According to PBEsol+D3(BJ), NaLiTeO4 (I-4) (+1.6% uniaxial strain along [110]) has a strain energy of 0.235 meV per atom and a uniaxial stress (+ tensile, − compressive) of 0.282 GPa. At the r2SCAN+D4 level, Ga2TeS (P6_3mc) (+0.8% biaxial strain in the (0001) plane) shows a strain energy of 0.987 meV per atom and an average in-plane stress (tensile positive) of 0.855 GPa. At the MACE-MPA-0+D3(BJ) (machine-learned potential) level, Ga4AlP3As2 (R3m) (-1.5% biaxial strain in the (10-10) plane) shows a strain energy of 4.624 meV per atom and an average in-plane stress (tensile positive) of -2.344 GPa. According to PET-OMat-S (machine-learned potential), MgTe (R3m) (+0.5% biaxial strain in the (0001) plane) has a strain energy of 0.307 meV per atom and an average in-plane stress (tensile positive) of 0.288 GPa. At the GFN1-xTB (tight binding) level, InGa3N4 (Amm2) (+1% biaxial strain in the (001) plane) shows a strain energy of 1.144 meV per atom and an average in-plane stress (tensile positive) of 1.282 GPa. At the HSE06 level, Ga5N3As2 (R3m) (+1% biaxial strain in the (10-10) plane) shows a strain energy of 2.195 meV per atom and an average in-plane stress (tensile positive) of 2.448 GPa. At the r2SCAN+D4 level, Al3NPAs (P3m1) (+2% uniaxial strain along [1-100]) shows a strain energy of 1.812 meV per atom and a uniaxial stress (+ tensile, − compressive) of 1.421 GPa. According to PET-MAD-S 1.6 (machine-learned potential), Ca2SSe (R-3m) (+1.5% uniaxial strain along [0001], other dimensions held) has a strain energy of 1.631 meV per atom and a uniaxial stress (+ tensile, − compressive) of 1.419 GPa. At the PBEsol level, scheelite-type SrMoO4 (I41/a) (+1.5% biaxial strain in the (100) plane) shows a strain energy of 2.037 meV per atom and an average in-plane stress (tensile positive) of 1.498 GPa. At the PET-OMat-S (machine-learned potential) level, ScRhPt2 (P4/mmm) (+1% uniaxial strain along [100]) shows a strain energy of 0.839 meV per atom and a uniaxial stress (+ tensile, − compressive) of 1.738 GPa. According to r²SCAN, calcium ferrite-type SrIn2O4 (-0.8% biaxial strain in the (001) plane) has a strain energy of 1.376 meV per atom and an average in-plane stress (tensile positive) of -2.115 GPa. According to PBEsol, Mg2Cd3S3Se2 (R3m) (-3% biaxial strain in the (0001) plane) has a strain energy of 13.33 meV per atom and an average in-plane stress (tensile positive) of -2.865 GPa.